Simulation summary

2H-aluminum nitride, lithium-magnesium pair (Li_Al–Mg_Al), charge -1, spin 1, about Cs symmetry, nucleus: N with 3 Al at 1.90 to 1.91 Å and 1 Li at 2.23 Å, 3.48 Å from the atom with the most spin by PBEsol on HSE06 geometries -> isotropic ¹⁴N hyperfine coupling a 6.60 MHz, axial ¹⁴N hyperfine coupling b (A∥ = a + 2b) 13.0 MHz, quadrupole coupling eQVzz/h of ¹⁴N 3.94 MHz, net spin on the atom (in its Voronoi cell) 0.568 electrons
wurtzite gallium nitride (P6₃mc), osmium atom occupying a gallium lattice site (Os_Ga), charge +2, spin 1/2, about Cs symmetry, nucleus: N with 1 Os at 1.96 Å and 3 Ga at 2.01 to 2.03 Å, 1.96 Å from the atom with the most spin by DD-PBE0 on HSE06 geometries -> isotropic ¹⁴N hyperfine coupling a 0.14 MHz, axial ¹⁴N hyperfine coupling b (A∥ = a + 2b) 3.60 MHz, quadrupole coupling eQVzz/h of ¹⁴N 1.63 MHz, net spin on the atom (in its Voronoi cell) 0.057 electrons